a Si vacancy near the interface of SiO2 on 4H-SiC(11-20), 6.8 Å into the 4H-SiC from interface 2, at a site bonded to 4 C by TASK (remark: one site in one model; the same calculation in HSE06 missed its lab check) => effective U for charge state -2 0.41 eV, effective U for charge state -3 0.50 eV
clean (100)-oriented TiN surface, C atom (in C5H5; bonded to H and 2 C, and to Ti of the surface; one of 2 alike) of the adsorbed product of the step RuCp2 → Ru(C5H5)* + C5H5*, adsorption density 0.86 nm⁻² by RPBE ΔSCF on r²SCAN+rVV10 geometries (remark: not checked against measurements; the product may have lower forms) => C 1s CLS (reference: C bonded to H, 2 C and Ru in RuCp2 gas, adsorbate-free surface WF added) -3.04 eV
surface reaction NH₃(ads) + I(ads) → NH₂(ads) + HI(ads) on Ni(111) by optB88-vdW//rev-vdW-DF2 (remark: not checked against measurements) => ΔE_r (each adsorbed species calculated separately) 2.03 eV
alpha-quartz silica (P3₂21, #154), point defect Sc_Si, net spin moment: 2 μB for charge +1, 1 μB for charge 0, metastable defect configuration for charge +1 by HISS (remark: the same atoms are lower as another defect; the carrier changes its orbital on the way; such barriers missed their lab check, and real ones can be far lower) => E_b (Marcus), hole capture, q = 0 0.04 eV
RuCp2 adsorbed on bare β-Mo2N(001), coverage 0.69 per nm², intact by rev-vdW-DF2 (remark: the same calculation in r2SCAN+rVV10 missed its lab check; partly dissociated, with a bond stretched by over 18%; the surface is metastable, as it has a lower form; a bond of the surface opens) => adsorption energy E_ads (negative = exothermic) -2.07 eV
one zinc atom on a free-standing, defect-free graphene sheet by r²SCAN+rVV10 (remark: not checked against measurements) => out-of-plane migration barrier through the layer from the landing site 10.41 eV
a-In–Ga–Zn–O with cation ratio In:Ga:Zn = 1:1:2, O atom (bonded to 1 In and 2 Zn; 3.98 Å from the defect) at interstitial H (charge -1; as a hydroxyl; nearest metals Ga at 2.5 Å, In at 2.7 Å, Ga at 2.8 Å, In at 3.0 Å and Zn at 3.1 Å) by HSE06 on r²SCAN geometries (remark: such values missed their lab check; a learned potential made the glass; the structure isn't a minimum in HSE06; metals trap two of the electrons, and in HSE06 such forms are almost never as stable as charge +1; includes a lasting rearrangement of the glass; the sign means little, as η is near 1) => electric quadrupole coupling constant C_Q of the O-17 nucleus 5.15 MHz
clean W(110) surface, Mo(C6H6)2 adsorbed on a full inhibitor layer of butanethiol (bound by BuSH → C4H9* + S* + ½ H2; 2.7 per nm²), 1.48 nm² periodic slab, gas held at 10 Pa by transition-state theory on rev-vdW-DF2//r²SCAN+rVV10 (remark: not checked against measurements; a structure isn't fully relaxed; with estimated vibrations) => log10 θ_eq of the intact molecule at 250 °C, neglecting reactions -6.8